formula  space group  system  theory  remark  result
LaAu₃Ge  No. 8  (010) face, t_film = 9.7 Å  r2SCAN  -  theoretical band gap 0.00 eV
potassium hafnium fluoride (K₂HfF₆)  No. 189  -  r2SCAN  -  volume 13.5 Å³/atom
PdAu₅In₂  No. 55  neutral palladium monovacancy, 32-atom simulation cell  PBEsol  -  density of states within about 0.4 eV of the Fermi level 0.363 states/eV per atom
Mn₃Fe₈Si₅  No. 221  neutral silicon monovacancy (site 2 of 3), 32 atoms per supercell, pure elements as reference  r2SCAN  doubtful  defect formation energy 4.42 eV
Ca₅Ir₃S₁₂  No. 189  -  HSE06  -  volume 20.1 Å³/atom
K₃TeH  No. 221  bismuth-for-tellurium substitution, 1 in every 8 substituted  r2SCAN+D4  doubtful: differences from other cells or methods may come from unequal k-meshes, smearings or other settings  largest spin moment on one atom 0.629 μB
LaScO3  P-6m2  (11-20) surface, 14.8 Å film  mBEEF  -  electron affinity 4.03 eV
MgIn₂VO₆  No. 146  neutral magnesium monovacancy, 40 atoms per supercell, pure elements as reference  r2SCAN  doubtful: the run may have ended in a false, metastable or unconverged electronic or spin state  defect formation energy 4.83 eV